{"formula": "the gas-phase ion-pair formation e⁻ + SBr2 → SBr⁺ + Br⁻ + e⁻", "xc": "CCSD(T)//ωB97X-D3(BJ)", "remark": "not checked against measurements", "thermochemical threshold at 0 K [eV]": 8.12}